crystal, system, theory, remark, result
bare Mo(110), "trichloro(propyl)silane adsorbed, 1.12 nm² cell, gas at 10 Pa", transition-state theory on optB88-vdW//r2SCAN+rVV10, not checked against measurements, "log₁₀ of the equilibrium fractional surface coverage of the undissociated molecule at 250 °C, reactions excluded -4.7"
clean Cu(111), "tetrakis(dimethylamido)hafnium adsorbed on a full inhibitor layer of 2,2,6,6-tetramethyl-3,5-heptanedione (enol) (bound by Hthd → C11H19O2* + ½ H2; 1.3 per nm²), less one molecule per cell,, 1.48 nm² surface unit cell, gas-phase pressure of 10 Pa", transition-state theory on r2SCAN+rVV10, not checked against measurements; with estimated vibrations, "log₁₀ of the equilibrium fractional surface coverage of the undissociated molecule at 250 °C, reactions excluded -0.8"
clean Ru(0001), "TiCl4 adsorbed on a full inhibitor layer of bis(dimethylamino)dimethylsilane (bound by SiMe2(NMe2)2 → SiC6H17N2* + ½ H2; 1.9 per nm²), less one molecule per cell,, 1.57 nm² surface unit cell, gas-phase pressure of 10 Pa", transition-state theory on rev-vdW-DF2//r2SCAN+rVV10, not checked against measurements; with estimated vibrations, "log₁₀ of the equilibrium fractional surface coverage of the undissociated molecule at 250 °C, reactions excluded 0.0"
amorphous HfO2 with 6.7 OH per nm², "p-toluidine adsorbed, 1.19 nm² cell, gas at 10 Pa", transition-state theory on rev-vdW-DF2//r2SCAN+rVV10, not checked against measurements; one patch of a glass that a learned potential made, "log₁₀ of the equilibrium fractional surface coverage of the undissociated molecule at 250 °C, reactions excluded -3.1"
"dried amorphous SiO2, with strained, exposed Si and 1.4 free OH per nm²", "tetrakis(ethylmethylamido)hafnium adsorbed, 1.45 nm² cell, gas at 10 Pa", transition-state theory on r2SCAN+rVV10, not checked against measurements; one patch of a glass that a learned potential made; the slab has a lower form, "log₁₀ of the equilibrium fractional surface coverage of the undissociated molecule at 250 °C, reactions excluded 0.0"
bare W(110), "H2O adsorbed on a full inhibitor layer of (dimethylamino)trimethylsilane (bound by SiMe3(NMe2) → SiC5H14N* + ½ H2; 2.0 per nm²), 1.48 nm² cell, gas at 10 Pa", transition-state theory on r2SCAN+rVV10, this method missed its lab check on layers' densities and losses, "log₁₀ of the equilibrium fractional surface coverage of the undissociated molecule at 250 °C, reactions excluded -8.4"
amorphous Si3N4 surface with 4.3 NH2 nm⁻² and 4.3 NH nm⁻², "trihydrido(trimethylamine)aluminium adsorbed, 1.16 nm² surface unit cell, gas-phase pressure of 10 Pa", transition-state theory on r2SCAN+rVV10, not checked against measurements; one patch of a glass that a learned potential made; the slab has a lower form, "log₁₀ of the equilibrium fractional surface coverage of the undissociated molecule at 250 °C, reactions excluded -3.7"
amorphous Al2O3 with 7.2 OH/nm², "Mo(CO)6 adsorbed on a full inhibitor layer of methanesulfonic acid (bound by MeSO3H + OH* → CH3SO3* + H2O; 3.6 per nm²), less one molecule per cell,, 1.11 nm² surface unit cell, gas-phase pressure of 10 Pa", transition-state theory on optB88-vdW//r2SCAN+rVV10, not checked against measurements; one patch of a glass that a learned potential made; the slab has a lower form; with estimated vibrations, "log₁₀ of the equilibrium fractional surface coverage of the undissociated molecule at 250 °C, reactions excluded -5.3"
clean TiN (100) facet, "MoF6 adsorbed on a full inhibitor layer of acetic acid (bound by AcOH → C2H3O2* + ½ H2; 5.6 per nm²), 1.78 nm² surface unit cell, gas-phase pressure of 10 Pa", transition-state theory on rev-vdW-DF2//r2SCAN+rVV10, "not checked against measurements; each molecule is taken to wait as the bound ion; its electronic state is in doubt; the adsorbed precursor is ionized, so this holds only at about one per cell; with estimated vibrations", "log₁₀ of the equilibrium fractional surface coverage of the undissociated molecule at 400 °C, reactions excluded -1.7"
amorphous TiO2 with 4.1 OH per nm², "MoCl5 adsorbed on a full inhibitor layer of 3-hexyne (bound by hexyne + H* → C6H11*; 2.7 per nm²), 1.46 nm² cell, gas at 10 Pa", transition-state theory on optB88-vdW//r2SCAN+rVV10, not checked against measurements; one patch of a glass that a learned potential made; with estimated vibrations, "log₁₀ of the equilibrium fractional surface coverage of the undissociated molecule at 400 °C, reactions excluded -7.6"